First-principles data

A vacancy–oxygen defect pair (VGa–OP) in zinc-blende GaP (charge -1, spin 1/2, about C1 symmetry, nucleus: P with 3 Ga at 2.32 to 2.36 Å, 3.44 Å from the atom with the most spin) was studied in PBEsol on HSE06 geometries (remark: the isotropic part lacks core polarization; in a test radical the isotropic part was over 25% off the all-electron value), where its ³¹P isotropic hyperfine interaction a$_{iso}$ equals 372 MHz and its b(³¹P) (A∥ = a + 2b) equals 77.7 MHz. An O atom (bonded to 1 In and 2 Ga; to 2 In and 2 Ga without the defect; 2.82 Å from the defect) at an O vacancy (charge 0; the missing O was bonded to 2 Ga and 2 Zn; nearest metals Ga at 1.3 Å, Zn at 1.8 Å, Zn at 2.0 Å, Ga at 2.4 Å and Ga at 3.2 Å) in amorphous In-Ga-Zn oxide (In:Ga:Zn = 1:2:1) was studied in r2SCAN (remark: such values missed their lab check; a learned potential made the glass; includes a lasting rearrangement of the glass), where its ¹⁷O quadrupolar coupling constant C_Q equals -4.48 MHz and its EFG asymmetry parameter η equals 0.82. Within r2SCAN, diffusion of H atoms along the Σ5 (210) symmetric tilt grain boundary ([001] tilt axis) in bcc W (remark: this method missed its lab check) is found to have a sum of migration energy along [001] and any defect formation energy of 0.21 eV, a sum of migration energy along [1$\bar{2}$0] and any defect formation energy of 0.78 eV, an activation energy in the easiest direction minus the bulk value of 0.00 eV and a minimum Q$_{gb}$ plus segregation energy, relative to lattice diffusion of -1.03 eV. Within r2SCAN on HSE06 geometries, a sulfur–niobium defect pair (SO–NbHf) in monoclinic HfO$_2$ (P2$_1$/c) (charge -1, spin 1, on the O site with 3 Hf at a mean 2.08 Å, about C1 symmetry, nucleus: O with 3 Hf at 2.12 to 2.23 Å and 1 Nb at 2.17 Å, 2.17 Å from the atom with the most spin) (remark: the sign means little, as η is near 1) is found to have a ¹⁷O quadrupole coupling constant of -0.60 MHz. an isolated Co adatom on 2 ML of pseudomorphic Ru on Rh(111) was studied in PBEsol (remark: not checked against measurements; the added element's arrangement is assumed), where its minimum activation energy for surface diffusion by hopping equals 0.324 eV. Within PBEsol, interstitial Cl in cubic Y2O3 (Ia-3) (in the lowest form on its migration path) (remark: a rival form or path lies close; not checked against measurements) is found to have a lowest eigenvalue of the elastic dipole tensor in charge state +1, with the Fermi level at the VBM (positive for lattice expansion) of 13.7 eV, an elastic dipole tensor, middle principal component, q = +1, E$_F$ at VBM, positive if the defect expands the lattice of 17.5 eV and an elastic dipole tensor, max. principal value (q = +1, E$_F$ at VBM, > 0 for expansion) of 20.9 eV. An O atom (neighbours Ga at 1.96 Å (which has 4 O), Ga at 2.00 Å (4 O), In at 2.15 Å (5 O), In at 2.23 Å (6 O); 2.98 Å from the defect) at an O vacancy (charge +2; the missing O was bonded to 1 In and 2 Ga; nearest metals In at 2.2 Å, Ga at 2.4 Å, Ga at 2.8 Å, In at 2.9 Å and In at 3.4 Å) in amorphous In-Ga oxide (In:Ga = 1:1) was studied in HSE06 on r2SCAN geometries (remark: such values missed their lab check; a learned potential made the glass; includes a lasting rearrangement of the glass), where its ¹⁷O quadrupolar coupling constant C_Q equals 1.64 MHz and its EFG asymmetry parameter η equals 0.43. Within HSE06, F on O's site next to Fe on Ga's site in β-Ga2O3 (C2/m) (charge 0, spin 2, on the O site with 3 Ga at a mean 1.91 Å and the Ga site with 6 O at a mean 2.00 Å, about C1 symmetry, nucleus: Ga with 4 O at 1.81 to 1.86 Å, 3.37 Å from the atom with the most spin) (remark: the isotropic part lacks core polarization) is found to have a ⁶⁹Ga A-tensor eigenvalue of least magnitude of 9.06 MHz, a middle principal value of A(⁶⁹Ga) by magnitude of 9.60 MHz and a largest-magnitude principal value of the ⁶⁹Ga hyperfine tensor of 11.4 MHz. the GeH$_4$ + O → GeH$_3$ + OH abstraction transition state in the gas phase (S = 1 pathway) was studied in ωB97X-D3(BJ), where its breaking Ge–H bond length equals 1.58 Å, its MBO(Ge–H) for the breaking bond equals 0.79, its length of the developing oxygen–hydrogen bond equals 1.58 Å and its MBO(O···H) for the bond being formed equals 0.18. Sb$_\text{i}$ diffusion in rock-salt MgO (path: the lowest for long-range travel, charge -1) was studied in HSE06 (remark: not checked against measurements), where its lowest eigenvalue of the saddle-point elastic dipole tensor relative to the orientation-averaged ground state (positive for lattice expansion) equals -1.8 eV, its second-largest eigenvalue of the migration dipole tensor P$_{sad}$ − ⟨P$_{gs}$⟩, ground state averaged over its orientations, positive sign for dilation equals 2.6 eV and its largest principal value of the saddle-point elastic dipole tensor relative to the orientationally averaged ground-state dipole tensor (positive for lattice expansion) equals 12.6 eV. The reaction Al-O + HCl → Al-Cl + H-O of one molecule with one Al-O bond in amorphous HfAl$_2$O$_5$ network (attack at Al with 5 O nearest neighbors, breaking a typical 1.8 Å bond to O, which has 2 Al and 1 Hf neighbors and bond angles of 101° and 103° with that bond) was studied in r2SCAN+rVV10 (remark: this method missed its lab check on reaction energies; a learned potential made the glass; other bonds change too; the search is unsure in glasses with a metal; the molecule falls apart with no barrier; the attacked bond doesn't fully break; includes a lasting rearrangement of the glass), where its E(product) − E(empty glass) − E(free molecule) equals 2.55 eV. The ligand transfer O* + SOF2 → O-SOF* + F*, which hands F to a top In atom (originally bonded to 5 O) on bare bixbyite In$_2$O$_3$(111) surface (A = 1.78 nm² per surface cell) was studied in ωB97M-V//r2SCAN+rVV10 (remark: not checked against measurements; a higher saddle may lie on the way; a ligand has nearly transferred in the adsorbed state), where its intrinsic activation energy (relative to the adsorbed reactant) equals 1.15 eV and its overall barrier (largest rise from any state to a later one) equals 1.15 eV. F$_\text{i}$ diffusion in TiTaN$_2$ (I4$_1$/amd) (slowest diffusion direction, almost isotropic) was studied in r2SCAN+rVV10 + harmonic transition-state theory on rescaled r2SCAN geometries and vibrations (remark: not checked against measurements; the real crystal is probably full of vacancies, unlike this ideal one; most of the impurity would be trapped at vacancies, so a measured diffusivity would be lower), where its base-10 logarithm of the diffusivity D (m²/s) at 100 °C equals -20.8, its base-10 logarithm of the diffusivity D (m²/s) at 400 °C equals -14.5, its base-10 logarithm of the diffusivity D (m²/s) at 800 °C equals -11.8, its diffusion activation energy Q (from the slope of the Arrhenius plot at 400 °C) equals 1.01 eV and its common logarithm of the diffusion frequency factor D₀ in m²/s at 400 °C equals -7.0. Within ωB97M-V/C-PCM//B3LYP-D4, aqueous W-O scission with F⁻ as the etching species (WO$_2$(OH)-OWO$_2$OH cluster for WO$_3$) (explicit solvation +1 H₂O, etchant 1 mol·L⁻¹, initial binding of the incoming group at the metal) (remark: this method missed its lab check; includes the metal's uptake of water; the metal may hold too few waters; with so few waters the separated reactants lie too high, so the etchant seems too reactive; forms with a further bridge, which can be much lower, were left out) is found to have a relative Gibbs energy of the pre-reactive complex (25 °C, separated reactants as zero) of -86.5 kJ mol⁻¹, a first transition-state free energy with respect to infinitely separated reactants (tungsten–fluorine bond formation and hydrogen transfer, 25 °C) of -93.5 kJ mol⁻¹, a free energy at 25 °C of the intermediate with the bond unbroken and a new non-aqua ligand on the metal centre, relative to the isolated reactants of -128.9 kJ mol⁻¹ and a relative Gibbs energy of the post-reaction complex (25 °C, separated reactants as zero) of -88.0 kJ mol⁻¹. an H interstitial near the Al$_2$O$_3$/Al$_{0.25}$Ga$_{0.75}$N(0001) interface (interface 2: amorphous Al$_2$O$_3$ on the (000$\bar{1}$) N-terminated face of Al$_{0.25}$Ga$_{0.75}$N, site 4.6 Å into the Al$_2$O$_3$, bonded to 1 O at q = +1, to 2 Al at q = -1) was studied in TASK (remark: one site in one model; shallow levels aren't counted; its depth differs with its charge), where its equilibrium charge state with E$_F$ = E$_{VBM}$ of Al$_{0.25}$Ga$_{0.75}$N equals 1 e and its stable charge state at the CBM of Al$_{0.25}$Ga$_{0.75}$N equals -1 e. an Al vacancy near the interface of pseudomorphic Al0.25Ga0.75N on GaN(0001) (1.0 Å into the Al0.25Ga0.75N from interface 2, the N face, (000-1), of GaN against Al0.25Ga0.75N, at a site bonded to 4 N) was studied in HSE06 (remark: one site in one model; this method missed its lab check), where its isotropic part of the 14N hyperfine tensor at the atom with the largest spin, charge state -2 equals 37.9 MHz.